Simulation summary

formula  symmetry  case  method  remark  highest optical phonon frequency at Γ [cm⁻¹]
Cu2Ga2Se3S  C2  at a pressure of 4 GPa  DFT (PBEsol)  without LO-TO splitting  350
LaRu2As2  I4/mmm  -  DFT (PBEsol)  without LO-TO splitting  278
V4S3O3  C2  -  r2SCAN meta-GGA  without LO-TO splitting  530
SrCa2PbTeSe3  Pm  -  HSE06 hybrid DFT  without LO-TO splitting  219